First-principles data

Within isotropic Eliashberg theory in r2SCAN, Nb7Zr [R-3m] is found to have an isotropic Eliashberg T_c of 20.2 K.
Zn2CaBaO4 [Cm] was studied in r²SCAN, where its magnetization M equals 0.00 μB per atom.
Within r2SCAN+rVV10, Cs2TlAs3P4 [Pnma] is found to have a magnetization M of 0.00 μB per atom.
CdRbCsSiSe4 [Pca21] (temperature: 300) was studied in r2SCAN+rVV10, where its isotope-pure κ_ph at room temperature, averaged over directions (BTE, r2SCAN) equals 0.34 W/m-K, its four-phonon scattering fraction for heat-carrying modes at room temperature from the Boltzmann transport equation with r2SCAN equals 15.3 % and its phonon mean free path at which the normalized cumulative κ_L reaches 0.5 (BTE with r2SCAN, T = 300 K) equals 11.5 nm.
AlGaHgGeAs4 [P222] was studied in r²SCAN, where its bulk modulus equals 66 GPa.
Al3Be4Ag2NaO10 [R-3m] was studied in HSE06, where its calculated electronic band gap equals 3.61 eV.
RhBiS [P213] (temperature: 300) was studied in Boltzmann equation in r2SCAN+rVV10, where its r2SCAN BTE lattice thermal conductivity at room temperature, averaged over x, y and z equals 29.63 W/m-K, its smallest eigenvalue of the κ_L tensor at room temperature (r2SCAN-BTE) equals 29.63 W/m-K, its ratio of maximum to minimum directional lattice thermal conductivity at room temperature from the Boltzmann transport equation with the r2SCAN functional equals 1.00, its r2SCAN BTE mode-averaged phonon linewidth normalized by frequency at room temperature equals 0.50 % and its off-diagonal fraction κ_OD/κ_L at room temperature (BTE, r2SCAN) equals 0.00 %.
Within r2SCAN+rVV10, CdCu2P8 [C2/c] is found to have a phonon mean free path at which the normalized cumulative κ_L reaches 0.5 (BTE with r2SCAN, T = 300 K) of 9.1 nm and a four-phonon scattering fraction for heat-carrying modes at room temperature from the Boltzmann transport equation with r2SCAN of 22.5 %.
Zn2Cd3Hg3S8 [R3m] was studied in r2SCAN+rVV10, where its mean atomic volume equals 23.7 A^3/atom.
Within r²SCAN, BiCeNTe2 [P4/nmm] is found to have a bulk modulus of 45 GPa.
V2TiO6 [C2/m] was studied in r2SCAN+U, where its shear modulus equals 63 GPa and its elastic modulus (E) equals 170 GPa.
Within HSE06, MgLaIO6 [P312] is found to have a calculated electronic band gap of 4.99 eV.
LiLaZn12 [Fm-3c] was studied in r²SCAN, where its ρ equals 7.19 g cm⁻³, its energy above the convex hull of competing phases equals -29 meV per atom, its energy of cohesion equals 1.94 eV atom⁻¹ and its D(E_F) equals 0.13 per eV per atom.
Within r2SCAN+rVV10, TaBaO3 [Pm-3m] is found to have a transport spin polarisation P_t (negative for minority spin) of 0.00 %, a Fermi velocity (RMS average) of 7.45 10⁵ m/s, a minimum plasma frequency over all directions of 4.94 eV, a resistivity–mean free path product of 15.0 10⁻¹⁶ Ω m², a ρλ along the best axis of 15.0 10⁻¹⁶ Ω m² and a worst-axis ρλ product of 15.0 10⁻¹⁶ Ω m².
Within r²SCAN, Ti4LaSr3N8 [Pmm2] is found to have an enthalpy of formation of -1.62 eV atom⁻¹.
Within HSE06, NiMg3O4 [Pm-3m] (temperature: 300, grain: 20) (remark: without scattering by spins) is found to have a κ_ph at room temperature along the most thermally conductive direction, from the BTE at the HSE06 level of 38.85 W/m-K, an average isotopically pure lattice thermal conductivity at room temperature (BTE, HSE06) of 40.86 W/m-K, a lattice thermal conductivity along the a axis at room temperature from the Boltzmann transport equation with HSE06 of 38.85 W/m-K, a HSE06-BTE κ_l ∥ b at room temperature of 38.85 W/m-K and a κ_L along c at room temperature (HSE06, phonon BTE) of 38.85 W/m-K.
Within r2SCAN+rVV10, the (01-12) TiScH4 surface [R-3m] is found to have a vacuum work function of 3.49 eV.
Ba3Al2Sb4 [Pnnm] was studied in HSE06, where its mean atomic volume equals 36.8 A^3/atom.
Within r2SCAN+rVV10, the (011) Zn3MgN2I2 surface [Pbca] is found to have a surface energy σ of 0.66 J/m^2.
Within r²SCAN, TiPdPb [P-4] is found to have a ρ of 9.76 g cm⁻³, an energy above the convex hull of competing phases of 29 meV per atom and an energy of cohesion of 4.22 eV atom⁻¹.
Cu4Ge2HI4Br [P-3m1] was studied in HSEsol, where its calculated lowest direct bandgap equals 1.12 eV, its calculated energy gap including spin-orbit interaction equals 0.99 eV, its ρ equals 5.26 g cm⁻³ and its energy above the convex hull of competing phases equals 32 meV per atom.
Within r²SCAN, Y2CF2 [P-3m1] is found to have a magnetization M of 0.00 μB per atom.
VO2F [Cc] was studied in r²SCAN, where its ρ equals 3.48 g cm⁻³, its energy above the convex hull of competing phases equals 54 meV per atom and its energy of cohesion equals 5.40 eV atom⁻¹.
CH [C2/c] (NM calculation) was studied in r2SCAN+rVV10, where its ρ equals 1.19 g cm⁻³, its energy of cohesion equals 4.99 eV atom⁻¹ and its D(E_F) equals 0.029 per eV per atom.